| crystal | space group | method | real dielectric function ε1(633 nm) | imaginary permittivity ε″ at 633 nm |
|---|---|---|---|---|
| trigonal ordered Sr0.5Ca0.5AuGe | P-3m1 | r2SCAN meta-GGA | -4.8 | 13 |
| orthorhombic ZnIr2Hf3 | Cmmm | r2SCAN meta-GGA | -0.86 | 22 |
| Sr3Mn2ScO9 | P-3m1 | r²SCAN+U | 5.6 | 0.05 |
| trigonal dysprosium trihydride | P-3c1 | r2SCAN meta-GGA | 9.0 | 0.40 |